Calculated properties

[DFT-r2SCAN] antiperovskite Mn3CuN (Pm-3m): degree of spin polarization of the current = 46 %, minimum plasma energy ħω_p over all directions = 3.21 eV, maximum directional plasma frequency ωp,max = 3.21 eV, ρλ figure of merit = 20.8 10⁻¹⁶ Ω m², resistivity times electron mean free path along the axis where the product is smallest = 20.8 10⁻¹⁶ Ω m², resistivity–mean free path product along the least favorable axis = 20.8 10⁻¹⁶ Ω m²
[r2SCAN+rVV10] hexagonal K5CuSb2 (P6_3/mmc): mass per unit volume = 2.75 g/cm³, formation energy with respect to competing phases = 18 meV/atom, crystal binding energy relative to isolated atoms = 2.26 eV atom⁻¹
[Boltzmann equation in PET-MAD, on a structure that the potential relaxed and DFT didn't] triclinic CsGaS3 (P-1), temperature: 300: relative coherence contribution to the lattice thermal conductivity at 300 K (BTE, machine-learned potential) = 21 %, fractional four-phonon scattering rate Γ4/Γ_tot of heat-carrying phonons at 300 K from the Boltzmann transport equation (BTE) using an ML interatomic potential = 18 %, mean free path above which phonons carry half of the heat at 300 K (Boltzmann transport, machine-learned potential) = 4.1 nm
[perturbation theory (r2SCAN)] CuBe2BS4 (Pc), temperature: 300, bands: hse06, carriers: holes, doping: 19: high-frequency dielectric constant ε∞ used in the AMSET calculation = 6.1
[DFT-r2SCAN] orthorhombic MnNiCuGe2 (Pmma): rms group velocity of electrons at the Fermi energy = 5.82 10⁵ m/s
[DFT-PBEsol] YZrSe2 (R-3m), wavelength: 633, thickness: 10: ⟨σ_abs⟩/V over the 700–1350 nm band for a small sphere in H₂O = 3.7 μm² per μm³, mean interband contribution to Im ε between 800 and 2500 nm = 32.7
[DFT-r2SCAN] VW8AlSi2 (P42/mmc): mass per unit volume = 15.04 g/cm³, crystal binding energy relative to isolated atoms = 6.93 eV atom⁻¹, DOS at the Fermi level = 0.446 per eV per atom
[HSE06, of the electrons alone, at long wavelengths] trigonal La3BiO6 (P-3m1): n_max − n_min = 0.037, index of refraction = 2.191
[DFT-r2SCAN] rhombohedral MgCN2 (R-3m): maximum phonon frequency ω_max at the Gamma point (no NAC) = 2140 1/cm, dominant Raman peak position (120–400 cm⁻¹ window) = 260 1/cm, scattering efficiency S of the strongest band at Raman shifts from 120 to 400 cm⁻¹ = 89.4 10⁻⁹ per cm and steradian, Raman efficiency summed over all non-longitudinal modes between 120 and 400 cm⁻¹ = 89.4 10⁻⁹ per cm and steradian, integrated intensity of the strongest Raman peak between 120 and 400 cm⁻¹ relative to the whole spectrum = 30 %
[DFT-r2SCAN] B2 AuZn: fraction of incident solar radiation absorbed by a flat surface = 18 %, plasmonic FOM (−Re ε/Im ε) at 555 nm = 1.00, power reflection coefficient at 555 nm = 69 %, visible light transmittance of a film 10 nm thick = 28 %, polarised reflectance contrast ΔR at 555 nm = 0 points
[DFT-r2SCAN] monoclinic RaBaCu4As4 (C2/m): mass per unit volume = 7.11 g/cm³, formation energy with respect to competing phases = 7 meV/atom, crystal binding energy relative to isolated atoms = 3.63 eV atom⁻¹, DOS at the Fermi level = 0.50 per eV per atom
[QSGW with the vertex] orthorhombic GeF2 (P2_12_12_1): quasiparticle band gap from QSGW including vertex corrections = 7.65 eV, smallest direct gap in vertex-corrected quasiparticle self-consistent GW = 8.11 eV
[DFT-r2SCAN] CuNi4O5 (C2/m): magnetization M = 0.00 μB per atom
[DFT-r2SCAN] RbGaH4 (F-43m): magnetization M = 0.00 μB per atom
[DFT-r2SCAN] monoclinic Sn(TeO3)2 (P2_1): magnetization M = 0.00 μB per atom
[DFT-HSE06] Ba2NiZrO6 (Fm-3m): calculated energy gap = 1.98 eV